Cu2MgMnS4 (I-42m)
functional: r2SCAN meta-GGA
unscreened Drude plasma energy: 2.02 eV
minimum unscreened plasma energy over polarizations: 1.91 eV
lowest plasmon excitation energy: 1.63 eV
transparency bandwidth above the plasmon resonance: 0.00 eV
opaque-surface solar absorptance α_sol: 63 %
visible light transmittance of a 10 nm film: 87 %

FePd₂ (No. 139)
functional: r2SCAN meta-GGA
unscreened Drude plasma energy: 5.96 eV
minimum unscreened plasma energy over polarizations: 5.81 eV
−ε′/ε″ (633 nm): 0.12
opaque-surface solar absorptance α_sol: 34 %
visible light transmittance of a 10 nm film: 19 %
energy width ΔE of the hyperbolic window: 0.00 eV

La₃Ni₂Ga₄ (No. 12)
functional: r2SCAN meta-GGA
unscreened Drude plasma energy: 2.60 eV
minimum unscreened plasma energy over polarizations: 2.02 eV
lowest plasmon excitation energy: 12.81 eV
−ε′/ε″ (633 nm): 0.10
opaque-surface solar absorptance α_sol: 42 %
visible light transmittance of a 10 nm film: 26 %

PrZnSn (No. 194)
functional: r2SCAN meta-GGA
unscreened Drude plasma energy: 2.12 eV
minimum unscreened plasma energy over polarizations: 1.40 eV
lowest plasmon excitation energy: 13.01 eV
opaque-surface solar absorptance α_sol: 48 %
visible light transmittance of a 10 nm film: 25 %
energy width ΔE of the hyperbolic window: 0.05 eV

Y₆C₂O (No. 12)
functional: r²SCAN+rVV10
unscreened Drude plasma energy: 2.54 eV
minimum unscreened plasma energy over polarizations: 1.40 eV
lowest plasmon excitation energy: 12.83 eV
opaque-surface solar absorptance α_sol: 56 %
visible light transmittance of a 10 nm film: 50 %
energy width ΔE of the hyperbolic window: 0.00 eV

Y₃TaB₇ (No. 63)
functional: r2SCAN meta-GGA
unscreened Drude plasma energy: 2.47 eV
minimum unscreened plasma energy over polarizations: 1.75 eV
lowest plasmon excitation energy: 18.47 eV
opaque-surface solar absorptance α_sol: 53 %
visible light transmittance of a 10 nm film: 36 %
energy width ΔE of the hyperbolic window: 0.00 eV

ErPt₂Si₂ (No. 129)
functional: r2SCAN meta-GGA
unscreened Drude plasma energy: 5.12 eV
minimum unscreened plasma energy over polarizations: 4.21 eV
lowest plasmon excitation energy: 18.87 eV
−ε′/ε″ (633 nm): 0.19
opaque-surface solar absorptance α_sol: 44 %
visible light transmittance of a 10 nm film: 40 %

ScZrInGa (No. 99)
functional: r2SCAN meta-GGA
unscreened Drude plasma energy: 4.00 eV
minimum unscreened plasma energy over polarizations: 2.82 eV
lowest plasmon excitation energy: 14.19 eV
opaque-surface solar absorptance α_sol: 46 %
visible light transmittance of a 10 nm film: 24 %
energy width ΔE of the hyperbolic window: 0.00 eV

Sr₂Ir₃PdAs₄ (No. 115)
functional: r2SCAN meta-GGA
unscreened Drude plasma energy: 3.85 eV
minimum unscreened plasma energy over polarizations: 2.13 eV
lowest plasmon excitation energy: 16.89 eV
−ε′/ε″ (633 nm): 0.53
opaque-surface solar absorptance α_sol: 43 %
visible light transmittance of a 10 nm film: 46 %

Pt₂InS₃ (No. 164)
functional: r2SCAN meta-GGA
unscreened Drude plasma energy: 2.52 eV
minimum unscreened plasma energy over polarizations: 2.35 eV
lowest plasmon excitation energy: 20.26 eV
opaque-surface solar absorptance α_sol: 53 %
visible light transmittance of a 10 nm film: 40 %
energy width ΔE of the hyperbolic window: 0.00 eV

InSnSb (No. 8)
functional: r²SCAN+rVV10
unscreened Drude plasma energy: 6.36 eV
minimum unscreened plasma energy over polarizations: 4.55 eV
lowest plasmon excitation energy: 13.44 eV
−ε′/ε″ (633 nm): 0.76
opaque-surface solar absorptance α_sol: 22 %
visible light transmittance of a 10 nm film: 12 %

La₃Ir₂Sn₇ (No. 65)
functional: r2SCAN meta-GGA
unscreened Drude plasma energy: 3.44 eV
minimum unscreened plasma energy over polarizations: 2.21 eV
lowest plasmon excitation energy: 13.29 eV
opaque-surface solar absorptance α_sol: 44 %
visible light transmittance of a 10 nm film: 22 %
energy width ΔE of the hyperbolic window: 0.00 eV

Ba₂Pt₆GeSb (No. 166)
functional: r2SCAN meta-GGA
unscreened Drude plasma energy: 3.39 eV
minimum unscreened plasma energy over polarizations: 2.13 eV
lowest plasmon excitation energy: 10.62 eV
opaque-surface solar absorptance α_sol: 48 %
visible light transmittance of a 10 nm film: 30 %
energy width ΔE of the hyperbolic window: 0.00 eV

Sc₆C₂NS₃ (No. 12)
functional: r2SCAN meta-GGA
unscreened Drude plasma energy: 3.48 eV
minimum unscreened plasma energy over polarizations: 3.16 eV
lowest plasmon excitation energy: 1.16 eV
transparency bandwidth above the plasmon resonance: 0.59 eV
opaque-surface solar absorptance α_sol: 65 %
visible light transmittance of a 10 nm film: 46 %

Y2CoZn (P4/mmm)
functional: r2SCAN meta-GGA
unscreened Drude plasma energy: 3.73 eV
minimum unscreened plasma energy over polarizations: 2.37 eV
lowest plasmon excitation energy: 12.81 eV
opaque-surface solar absorptance α_sol: 48 %
visible light transmittance of a 10 nm film: 35 %
energy width ΔE of the hyperbolic window: 0.00 eV

W₂MoCoB₃ (No. 63)
functional: r2SCAN meta-GGA
unscreened Drude plasma energy: 3.25 eV
minimum unscreened plasma energy over polarizations: 2.79 eV
opaque-surface solar absorptance α_sol: 39 %
visible light transmittance of a 10 nm film: 18 %
energy width ΔE of the hyperbolic window: 0.00 eV
average interband contribution to Im(ε) in the 800–2500 nm range: 50